With r2SCAN+rVV10//rev-vdW-DF2, we obtain for the reaction (CH3)2NNH2* → N(CH3)2* + NH2* on Ru(0001) precovered with 2.9 PF3 per nm² (1.02 nm² cell) (remark: the same calculation in rev-vdW-DF2 missed its lab check on clean surfaces' barriers) a barrier height from the adsorbed reactant to the transition state of 0.57 eV and a coverage-induced shift of the transition-state energy from its clean-surface value, both relative to the gas phase of -0.15 eV. Calculations on the surface reaction CH$_{3}$N(CH)CH$_{3}$_ads → CH$_{3}$N(CH)CH$_{2}$_ads + H_ads on RuAl(110), Al/Ru termination with optB88-vdW//rev-vdW-DF2 (remark: the same calculation in rev-vdW-DF2 missed its lab check) yield a barrier height from the adsorbed reactant to the transition state of 0.74 eV. Calculations on the loss of one H atom from adsorbed CHC(C)OH to the Ir(100) surface, leaving CHC(C)O* and H* with rev-vdW-DF2 (remark: this method missed its lab check) yield a barrier height from the adsorbed reactant to the transition state of 1.30 eV. With rev-vdW-DF2, we obtain for the reaction CH3CH2OH* → CH3CH2O* + H* on Mo(110) precovered with 5.3 I per nm² (1.12 nm² cell) (remark: this method missed its lab check on clean surfaces' barriers; the layer rearranges into a higher form than its reference, and a lower one may exist) a barrier height from the adsorbed reactant to the transition state of 0.48 eV, an activation barrier for the back reaction starting from separately adsorbed products of 1.50 eV and a coverage-induced shift of the transition-state energy from its clean-surface value, both relative to the gas phase of 0.37 eV.